Calculations on tetragonal GaIn$_2$Zr$_3$ (P4/mmm, No. 123) with PET-OMat-S (machine-learned potential) yield an elastic modulus C$_{44}$ of 72.37 GPa, a Poisson's ratio (Hill) of 0.295, a longitudinal acoustic velocity (polycrystalline average) of 4.511 km s⁻¹, a S-wave velocity of the polycrystalline material of 2.430 km s⁻¹ and a θ$_D$ from elastic constants of 292.4 K.
Calculations on rhombohedral La$_2$O$_6$SnSr (R$\bar{3}$, No. 148) with SevenNet-l3i5 (machine-learned potential) yield an elastic modulus C$_{44}$ of 38.97 GPa, a Poisson's ratio (Hill) of 0.277, a longitudinal acoustic velocity (polycrystalline average) of 5.060 km s⁻¹, a S-wave velocity of the polycrystalline material of 2.809 km s⁻¹ and a θ$_D$ from elastic constants of 367.8 K.
With SG4, we obtain for CaMgSb2 (I4/mmm) an elastic modulus C$_{44}$ of 28.16 GPa, a Poisson's ratio (Hill) of 0.207, a longitudinal acoustic velocity (polycrystalline average) of 4.129 km s⁻¹, a S-wave velocity of the polycrystalline material of 2.510 km s⁻¹ and a θ$_D$ from elastic constants of 277.1 K.
Calculations on tetragonal Al$_4$CuNi$_5$ (P4/mmm, No. 123) with BEEF-vdW yield an elastic modulus C$_{44}$ of 115.2 GPa and a Poisson's ratio (Hill) of 0.343.
Calculations on hexagonal Ga$_2$Lu$_3$RuZn$_3$ (P$\bar{6}$2m, No. 189) with HSE06 hybrid DFT yield an elastic modulus C$_{44}$ of 53.72 GPa and a longitudinal acoustic velocity (polycrystalline average) of 3.733 km s⁻¹.
Calculations on SrAuAs (P63/mmc) (on the lattice of SrAuP) with r2SCAN meta-GGA yield an elastic modulus C$_{44}$ of 35.53 GPa, a Poisson's ratio (Hill) of 0.286, a longitudinal acoustic velocity (polycrystalline average) of 4.149 km s⁻¹, a S-wave velocity of the polycrystalline material of 2.273 km s⁻¹ and a θ$_D$ from elastic constants of 264.6 K.
Calculations on tetragonal B$_4$CrMnNb$_4$ (P4/m, No. 83) with MACE-MPA-0 (machine-learned potential) yield an elastic modulus C$_{44}$ of 210.5 GPa, a Poisson's ratio (Hill) of 0.257, a longitudinal acoustic velocity (polycrystalline average) of 8.292 km s⁻¹, a S-wave velocity of the polycrystalline material of 4.744 km s⁻¹ and a θ$_D$ from elastic constants of 695.9 K.
Calculations on tetragonal AgGdOSe (P4/nmm, No. 129) with SevenNet-0 (machine-learned potential) yield an elastic modulus C$_{44}$ of 23.51 GPa, a Poisson's ratio (Hill) of 0.323, a longitudinal acoustic velocity (polycrystalline average) of 3.891 km s⁻¹, a S-wave velocity of the polycrystalline material of 1.992 km s⁻¹ and a θ$_D$ from elastic constants of 249.5 K.
Calculations on tetragonal Ag$_2$BrI (P4/mmm, No. 123) with DFT-LDA yield an elastic modulus C$_{44}$ of 9.78 GPa, a Poisson's ratio (Hill) of 0.383, a longitudinal acoustic velocity (polycrystalline average) of 3.286 km s⁻¹, a S-wave velocity of the polycrystalline material of 1.429 km s⁻¹ and a θ$_D$ from elastic constants of 166.9 K.
With MACE-MPA-0 (machine-learned potential), we obtain for tetragonal Au$_2$CaMg$_2$ (I4/mmm, No. 139) an elastic modulus C$_{44}$ of 15.14 GPa and a Poisson's ratio (Hill) of 0.369.
Calculations on GeSnO3 (R3m) with MACE-MPA-0 (machine-learned potential) yield an elastic modulus C$_{44}$ of 28.86 GPa, a Poisson's ratio (Hill) of 0.309, a longitudinal acoustic velocity (polycrystalline average) of 5.072 km s⁻¹, a S-wave velocity of the polycrystalline material of 2.664 km s⁻¹ and a θ$_D$ from elastic constants of 364.7 K.
With SG4, we obtain for tetragonal As$_4$In$_2$SnZn (I$\bar{4}$2m, No. 121) an elastic modulus C$_{44}$ of 37.10 GPa, a Poisson's ratio (Hill) of 0.297, a longitudinal acoustic velocity (polycrystalline average) of 4.144 km s⁻¹, a S-wave velocity of the polycrystalline material of 2.225 km s⁻¹ and a θ$_D$ from elastic constants of 248.1 K.
Calculations on Cr2AsTe6 (P-31m) with SevenNet-l3i5 (machine-learned potential) (remark: doubtful: it relaxed to a cell whose proportions differ from the given one's by over 8%) yield an elastic modulus C$_{44}$ of 4.75 GPa, a Poisson's ratio (Hill) of 0.332, a longitudinal acoustic velocity (polycrystalline average) of 2.164 km s⁻¹, a S-wave velocity of the polycrystalline material of 1.084 km s⁻¹ and a θ$_D$ from elastic constants of 119.1 K.
Calculations on MgCd3Zn2Te6 (P3m1) with PET-OMAD-S+D3(BJ) (machine-learned potential) yield an elastic modulus C$_{44}$ of 11.49 GPa, a Poisson's ratio (Hill) of 0.361, a longitudinal acoustic velocity (polycrystalline average) of 3.373 km s⁻¹, a S-wave velocity of the polycrystalline material of 1.573 km s⁻¹ and a θ$_D$ from elastic constants of 168.3 K.
Calculations on hexagonal B$_6$CrNb$_2$ (P6/mmm, No. 191) with MACE-MPA-0 (machine-learned potential) yield an elastic modulus C$_{44}$ of 208.2 GPa, a Poisson's ratio (Hill) of 0.202, a longitudinal acoustic velocity (polycrystalline average) of 9.235 km s⁻¹, a S-wave velocity of the polycrystalline material of 5.641 km s⁻¹ and a θ$_D$ from elastic constants of 895.4 K.
Calculations on tetragonal As$_4$In$_2$PbZn (I$\bar{4}$2m, No. 121) with DFT (PBEsol) yield an elastic modulus C$_{44}$ of 34.47 GPa, a Poisson's ratio (Hill) of 0.298, a longitudinal acoustic velocity (polycrystalline average) of 3.822 km s⁻¹, a S-wave velocity of the polycrystalline material of 2.049 km s⁻¹ and a θ$_D$ from elastic constants of 226.2 K.